According to r2SCAN+rVV10, C18H15Cl3O2 [P-1] has a conduction-band effective mass at 13° to the b direction of 2.4 m_0 and a me* at 23° from [011] of 7.2 m_0.

At the r2SCAN level, Mg2K2PoO6 [C2/m] shows an electron m* (∥ b) of 0.63 m_0, an effective electron mass at 7° to the a direction of 0.65 m_0 and an electron m* at 7° relative to the a–b plane normal of 1.2 m_0.

At the r2SCAN level, SnMgGe2O6 [C2/c] shows a me* (9° from [001]) of 0.55 m_0, an electron m* (∥ b) of 1.2 m_0 and a me* (9° from a*) of 3.3 m_0.

At the r2SCAN level, Ta2Bi2PbO9 [Cmcm] shows an electron m* (∥ b) of 0.34 m_0, an electron effective mass along the c axis of 0.36 m_0 and an electron mass parallel to the a-axis of 22 m_0.